Computed values

Formula; Case; Theory; Remark; Si IAO charge (ground state) [e]
Si(001)–SiO2 interface model 3; "Si atom (bonded to 3 Si at 2.27 to 2.37 Å; 0.0 Å from the defect's centre; 1.4 Å into the Si from the interface) at a Si dangling bond (backed by three Si, a model of the Pb1 centre) (charge +1; 1.4 Å into the Si from the interface) in a stack"; HSE; one small model of the interface; 0.14
HfO2 on SiO2/Si(001); "Si atom (bonded to 1 H at 1.73 Å and 4 Si at 2.33 to 2.52 Å; bonded to the added H; 7.4 Å into the Si from the Si/SiO2 interface at the channel's upper face) at interstitial H (charge -1; 7.4 Å into the Si from the Si/SiO2 interface at the channel's lower face) in a stack"; HSE; one small model of the interface; 0.07
SiO2/4H-SiC (polar faces); "Si atom (bonded to 4 O at 1.59 to 1.62 Å; 4.5 Å into the amorphous SiO2 from the interface at the Si face (0001) of 4H-SiC) in a stack"; HSE; one small model of the interface; 1.83